Computed values

Ga4Al4ON7 (Cm), close pair by PET-OMat-S (machine-learned potential) -> pairwise interaction energy ΔE_int (positive = repulsive) 1.868 eV
Ge3O11Pb5 (P3, #143), Bi_Pb (site 7 of 9), 1 in 15 by DFT (r2SCAN) -> substitution energy E_sub 2.0 eV
AgCu7, (100)-oriented slab, about 7 Å thick, with Ti for the outermost Ag by DFT (PBEsol) -> electronic DOS in a window of about ±0.2 eV centered on the Fermi energy 0.529 states/eV per atom
Co3Ir6Sc2Zr (C2/m, #12) by r2SCAN+rVV10 -> formation energy from the elements -0.5 eV per atom
Li4Nb4O7S (Cm, #8) by MACE-MPA-0+D3(BJ) (machine-learned potential) -> atomic volume 11 A^3/atom
Cd4Mg3S6Se (Cm, #8), As_S (site 2 of 6), 1 in 12 by r2SCANh -> computed HOMO-LUMO energy gap ΔEHL 1.342 eV, net μ_spin per cell 1 μB, max. atomic spin moment ms 0.450 μB
Au6CuSn12 (R-3, #148), (10-11) slab, 7.7 Å film by DFT (PBEsol) -> surface formation energy 0.6 J/m2
ordered Cd0.2Hg0.4Zn0.4Te (C2, #5) by DFT (PBEsol) -> lowest optical-branch frequency at the BZ center (negative for an imaginary mode) 30.17 cm-1
O5RuW (Pmma, #51), (110) slab, 4.0 Å film by r2SCAN+rVV10 -> work function φ 5.4 eV
ordered Hf0.5Zr0.5As0.5P0.5 (P6_3mc, #186), Sb_P, 1 in 8 by DFT (r2SCAN) -> electronic DOS in a window of about ±0.4 eV centered on the Fermi energy 0.288 states/eV per atom
Si3TaTi2 (P2/m, #10), Vac_Ta^0, 36-atom cell by SG4 -> electronic DOS in a window of about ±0.4 eV centered on the Fermi energy 0.620 states/eV per atom
BaPbIn4O8 (P2/m) by MACE-MPA-0 (machine-learned potential) -> S-wave velocity of the polycrystalline material 2.120 km s⁻¹, Debye temperature from elastic constants 276.3 K
Ti4ZnN2 (Cmcm), neutral Zn vacancy, 42-atom cell by SCAN+rVV10 -> electronic DOS in a window of about ±0.4 eV centered on the Fermi energy 0.459 states/eV per atom
CMoN2Nb2 (P3m1, #156), Vac_C^0, 24-atom cell by WC -> electronic DOS in a window of about ±0.4 eV centered on the Fermi energy 0.399 states/eV per atom
tetradymite-type Sb2SeTe2, Y_Sb, 1 in 14 by optB88-vdW (remark: doubtful: it includes the strain energy of another functional's geometry) -> substitution energy E_sub -3.7 eV
scheelite-type BaO4W, Gd_Ba, 1 in 4 by DFT (r2SCAN) -> substitution energy E_sub 1.2 eV